Simulation summary

According to SOGGA, Cu2SiS4 [I-42m] (on the lattice of Cu2SiSe4) has a DOS within ~0.2 eV of EF of 0.960 states/eV per atom. According to r2SCAN+SOC, VGe2 (vanadium digermanide) [#139] has a DOS within ~0.2 eV of EF of 0.408 states/eV per atom. At the OFR2 level, Al4Pt2Ti [#166] shows a DOS within ~0.2 eV of EF of 0.527 states/eV per atom, a degree of spin polarisation around EF of 62.87 % and a maximum spin magnetic moment on a single atom of 0.655 μB. According to DFT-HSE06, Mg6Ag2Ga [P-3m1] has a DOS within ~0.2 eV of EF of 0.241 states/eV per atom. At the DFT-HSE06 level, Ru5Nb3Ti2 [#123] (+4.5% shear strain between [001] and [110]) shows a DOS within ~0.2 eV of EF of 0.659 states/eV per atom, an E_strained − E_unstrained of 7.770 meV/atom and a tangential stress of 3.813 GPa. According to DFT-r2SCAN, Sn2CoRhBa [#129] (remark: doubtful) has a DOS within ~0.2 eV of EF of 0.780 states/eV per atom. At the DFT-PBEsol level, Al2ScP6 [#191] shows a DOS within ~0.2 eV of EF of 0.334 states/eV per atom. At the optB88-vdW level, PdMoTiZr [#99] shows a DOS within ~0.2 eV of EF of 0.665 states/eV per atom and a Fermi-surface average of vF of 3.396 10⁵ m/s. At the DFT-r2SCAN level, MgMn2PbO6 [R3] shows a DOS within ~0.2 eV of EF of 0.202 states/eV per atom, a degree of spin polarisation around EF of 95.20 % and a maximum spin magnetic moment on a single atom of 3.196 μB. According to SCAN, Ti3Ru [Fm-3m] (at 5 GPa) has a DOS within ~0.2 eV of EF of 0.760 states/eV per atom, a Fermi-surface average of vF of 4.082 10⁵ m/s, a degree of spin polarisation around EF of -9.66 % and a maximum spin magnetic moment on a single atom of 1.365 μB. At the DFT-r2SCAN level, Mo5Nb2 [#12] (+3% biaxial strain in the (001) plane, other dimensions held) shows a DOS within ~0.2 eV of EF of 0.517 states/eV per atom, an E_strained − E_unstrained of 48.91 meV/atom and an avg. in-plane stress (+ = tension) of 14.94 GPa. At the DFT (LDA) level, Pb3GeO [Pm-3m] (on the lattice of Pb3SiO) shows a DOS within ~0.2 eV of EF of 0.226 states/eV per atom.